Computed values

crystal & case & functional & remark & result \\
\hline
aluminium (Al) & diffusion of the Ge_Al-V_Al complex, path: the lowest for long-range travel & r²SCAN & - & barrier height for migration 0.81 eV \\
bare NiSi(010), in the setting Pnma, whose b is the shortest axis & surface Ni atom (bonded to 4 Si, and to C of the adsorbate; 0.3 Å above the adsorbate-free surface's top heavy atom) beside reacted Ni(CO)4 (split into C3NiO3 (on Ni and Si) and CO (on Ni)), coverage 0.89 per nm² & PBEsol ΔSCF on r2SCAN+rVV10 geometries & its lab check passed, but had no case like this; the thin slab distorts; the surface is metastable, as it has a lower form; its calibration, in a metal, may not carry over; other products may be lower & nickel 2p3/2 electron binding energy below the Fermi level after calibration against a single experimental peak 853.61 eV \\
N at the (11-22)[1-100] symmetric tilt grain boundary in hcp Ru & interstitial, 4.23 solute atoms per nm² & LAK + Landauer transport & the same calculation in r2SCAN missed its lab check on pure metals' clean boundaries; may not be converged & ΔγGB (specific resistance change from the clean GB) 0.148 fΩ m²; areal resistance 0.542 fΩ m²; electron reflection coefficient R (mean) 47.7 %; Landauer conductance divided by cross-sectional area 0.8802 ×10¹⁵ S/m² \\
Mo single atom on freestanding graphene with a one-hexagon pore whose 6 edge atoms are singly passivated by H & - & HSE06+rVV10 on r2SCAN+rVV10 geometries & the same calculation in r2SCAN+rVV10 missed its lab check & ETS − E_free atom for penetration through the sheet 2.78 eV; energy relative to an adatom on the pristine sheet at the transition state for passing through 3.05 eV \\
I⁻ formation from gaseous SiCl2I by electron-induced ion-pair dissociation, leaving SiCl2⁺ & - & ωB97M-V//ωB97X-D3(BJ) & not checked against measurements & minimum energy thermochemically required for the reaction at 0 K 7.88 eV \\
non-crystalline AlOF & reaction Al* + 3 F* + Zn(C2H5)2(g) → Al vacancy + AlF2(C2H5)(g) + ZnF(C2H5)(g) at a top Al atom (originally bonded to 4 F and 2 O), for a reconstructed variant of the surface, lateral cell area 1.39 nm² & RPBE//r2SCAN+rVV10 & r2SCAN+rVV10 missed its lab check on which materials etch; one site of one small amorphous model & ΔE_rxn per atom removed (overall reaction) 3.50 eV \\
hydroxylated monoclinic HfO2(-111), with 2.3 terminal OH and 2.3 bridging OH per nm² & C atom (bonded to 3 H and N; one of 2 alike) of intact adsorbed SiMe3(NMe2), coverage 0.76 per nm² & HSE06 ΔSCF on r2SCAN+rVV10 geometries & its lab check passed, but had no case like this & BE(C 1s) relative to E_vac of the surface prior to adsorption (single-line experimental calibration) 290.52 eV \\
oxidation of the Si–H bond in the SiGe cluster model Si(GeH3)F2–H by HO2⁻ in water & with 3 extra water molecules treated explicitly, 1 mol L⁻¹ etchant, oxidation via a multistep mechanism & LC-ωPBE-D3(BJ)/SMD//B3LYP-D4 & this method missed its lab check & maximum Gibbs energy rise from the reactants or any minimum to a later transition state at 25 °C 90.9 kJ/mol; log10 of the Eyring rate constant per bond (s⁻¹) at 25 °C and 1 M etchant -3.1 \\